Simulation summary

- uncovered Cu(111) compared with a SiOCH surrogate, methylated amorphous SiO2 carrying 2.8 Si-bound CH3 and 1.4 OH per nm², initial uptake of HfCl4 after the inhibitor 3-hexyne (100 Pa; a layer with a one-molecule gap in each cell wherever it stays), precursor pressure of 10 Pa: transition-state theory on rev-vdW-DF2//r²SCAN+rVV10 (no better than guessing on published processes) (remark: this method missed its lab check on sticking probabilities; first steps on ideal surfaces, not a film's selectivity; one patch of a glass that a learned potential made; the limits are for a further step that takes 1 s or no time; the slab may have a lower form; this approach missed its lab check on selectivity) lower limit of log10 of the uptake-rate ratio Cu(111)/SiOCH at 150 °C -7.3, lower limit of log10 of the uptake-rate ratio Cu(111)/SiOCH at 350 °C -8.7, maximum log10 ratio of uptake rates, Cu(111) over SiOCH, at 150 °C (upper bound) 1.5, maximum log10 ratio of uptake rates, Cu(111) over SiOCH, at 350 °C (upper bound) 2.3